{"compound": "Ga₃In₄As₄Sb₃", "space_group": "R3m", "system": "at 2 gigapascals", "method": "DFT-HSE06", "computed electronic band gap [eV]": 0.6}
{"compound": "InSiTe₃", "space_group": "P3̄1m", "system": "[112̄0]–[11̄00] shear strain: +1.5%", "method": "LDA+SOC", "remark": "doubtful: the gap is so narrow that the bands may be crossed or inverted", "computed electronic band gap [eV]": 0.1}
{"compound": "Cs₂MgZnAg₂S₄", "space_group": "C222", "method": "mBJ", "computed electronic band gap [eV]": 3.1}
{"compound": "C₁₀H₁₀Cl₄N₂Pt", "space_group": "C2/m", "system": "at 3 gigapascals", "method": "DD-PBE0", "computed electronic band gap [eV]": 2.9}
{"compound": "orthorhombic perovskite MgTiO₃", "space_group": "Pnma", "method": "DFT-r2SCAN", "computed electronic band gap [eV]": 2.9, "lab value": "MgTiO3 (geikielite, R-3): band gap = 3.7 eV"}
{"compound": "Sb₃P₅O₁₄", "space_group": "P1̄", "method": "r2SCAN0", "computed electronic band gap [eV]": 4.7}
{"compound": "Cd₂Mg₄S₅Se", "space_group": "P3m1", "system": "[112̄0]–[0001] shear strain: +3%", "method": "DFT-HSE06", "computed electronic band gap [eV]": 2.3}
{"compound": "CeAgCd2", "space_group": "Fm-3m", "method": "OFR2", "computed electronic band gap [eV]": 0.0}
{"compound": "K₂TiBr₄I₂", "space_group": "C2/m", "system": "at 1.5 gigapascals", "method": "DFT-PBEsol", "computed electronic band gap [eV]": 1.1}
{"compound": "TiNbMo2O6", "space_group": "R3", "system": "at 10 GPa", "method": "DFT-r2SCAN", "computed electronic band gap [eV]": 0.0}
{"compound": "RuCuAl₄", "space_group": "P4/mmm", "system": "biaxial ε∥ = +1.5%, (001) plane", "method": "MS2", "computed electronic band gap [eV]": 0.0}
{"compound": "V3PO7", "space_group": "R3m", "system": "spins up-up-down", "method": "DFT-HSE06", "computed electronic band gap [eV]": 2.9}